DFT results

Calculations on a C atom (in CH3; bonded to 3 H, and to 2 Ir of the surface) of reacted BMe3 (split into C2H6B (on Ir) and CH3 (on Ir)) on bare Ir(111) surface (areal coverage of 0.98 per square nanometer) with r2SCAN on r2SCAN+rVV10 geometries (remark: other products may be lower) yield an initial-state Bader charge of C (no core hole) of -0.25 e, a Bader atomic charge q(C) in the core-hole final state, hole charge counted of -1.06 e and a core-hole-induced increase in the adsorbate's Bader electron count (overestimates CT) of 0.79. With r2SCAN on r2SCAN+rVV10 geometries, we obtain for a C atom (in a molecule with no bond to the surface; bonded to 3 H and O) of intact adsorbed MeOH on silanol-terminated SiO₂ (α-cristobalite, (101) face) with 4.9 single ≡Si–OH sites per nm² (areal coverage of 0.61 per square nanometer) an initial-state Bader charge of C (no core hole) of 0.48 e, a Bader atomic charge q(C) in the core-hole final state, hole charge counted of -0.59 e and a core-hole-induced increase in the adsorbate's Bader electron count (overestimates CT) of 0.07. With r2SCAN on r2SCAN+rVV10 geometries, we obtain for a C atom (bonded to 3 H and C; 4.5 Å above the adsorbate-free surface's top heavy atom) of intact adsorbed acetylacetone (enol) on Ru(0001), with a quarter layer of O in hcp hollows (2×2) (coverage 0.99 per nm²) an initial-state Bader charge of C (no core hole) of -0.03 e. Calculations on a C atom (bonded to 3 H and C; one of 2 alike) of intact adsorbed tricarbonyl(2,3-dimethylbutadiene)ruthenium on hydroxylated monoclinic HfO₂(-111) surface (2.3 terminal OH/nm², 2.3 bridging OH/nm²) (areal coverage of 0.76 per square nanometer) with r2SCAN on r2SCAN+rVV10 geometries yield an initial-state Bader charge of C (no core hole) of -0.03 e, a Bader atomic charge q(C) in the core-hole final state, hole charge counted of -1.13 e, a core-hole-induced increase in the adsorbate's Bader electron count (overestimates CT) of 0.07 and a spread of the C 1s initial-state shifts across like atoms (highest minus lowest) of 0.06 eV.